With HSE06+D3(BJ), we obtain for Hf2VS2Se3Te (Cm) an E_form of -1.15 eV/atom.

Measurements on Mn3Si (Fm-3m) find an ordered moment of 0.2 μB (Heusler type, for Mn, Mn II site, approximate). Calculations on D03 Mn3Si with r2SCAN yield a mean density of states in a window of roughly ±0.2 eV centred on E_F of 0.438 states/eV per atom, an avg. Fermi velocity v_F of 2.918 10⁵ m/s, a degree of spin polarisation around E_F of -90.77 % and a maximum local spin moment of 1.652 μB.

With r2SCAN, we obtain for Cs5H3F2 (C2/m) ((001) in-plane biaxial strain of -2.4%) an a-axis length of 14.18 Å, a cell length b of 4.275 Å, a lattice parameter c of 10.95 Å, a density ρ of 4.056 g/cm^3, an avg. NN distance r_NN of 3.035 Å and a minimum first-shell distance around Cs of 2.996 Å.

Calculations on Mg4STe3 (P3m1) with HSE06 yield a volume of 30.7 Å³/atom.

With r2SCAN, we obtain for Y2AlGaW2O12 (P-3) an E_form of -2.79 eV/atom.

Calculations on Ta5W (C2/m) with HSE06 yield a volume of 17.7 Å³/atom.

With r2SCAN, we obtain for In5SnSb3Te (P1) (-3.6% uniaxial strain along [010]) a volume of 35.2 Å³/atom.

With r2SCAN, we obtain for Hg5Se2Te3 (R3m) (under uniaxial strain of -0.75% in the [1-100] direction) (remark: without LO-TO splitting) a highest phonon wavenumber at q = 0 (without LO–TO splitting) of 167 1/cm.

Calculations on YTiSe (P4/nmm) with MACE-MPA-0 (machine-learned potential) yield a bulk elastic modulus of 71 GPa.

With TPSSh, we obtain for AlBAs2 (P-4m2) a calculated lowest direct bandgap of 1.331 eV.

With HISS, we obtain for Ti4RuPd (P4/mmm) a polycrystalline shear modulus in the Voigt-Reuss-Hill approximation of 95.32 GPa, a polycrystalline Young's modulus (Hill) of 242.5 GPa, an elastic constant C11 of 341.3 GPa, an elastic constant C12 of 97.96 GPa, an elastic constant C13 of 118.2 GPa and an elastic constant C33 of 253.0 GPa.

Measurements on AgAlSnSe4 (tetragonal) find a band gap of 1.85 eV. With PBEsol, we obtain for AgAlSnSe4 (I-4) a calculated E_gap of 0.98 eV.

Calculations on SrBi2S6 (P-31m) (under uniaxial strain of -1% in the [1-100] direction) with HSE06 yield a calculated E_gap of 0.74 eV.

Calculations on HfTiNi2Ge4 (P4mm) with HSE06 (remark: doubtful: the cells may be in different spin or electronic states, so their differences needn't come from the stated change) yield a mean density of states in a window of roughly ±0.2 eV centred on E_F of 0.425 states/eV per atom.

With vdW-DF3-opt1, we obtain for Ti2Co2Cu (Immm) a mean density of states in a window of roughly ±0.2 eV centred on E_F of 1.033 states/eV per atom.

With HSE06, we obtain for Y3Fe2Zn (P4/mmm) (remark: doubtful) a volume of 23.0 Å³/atom.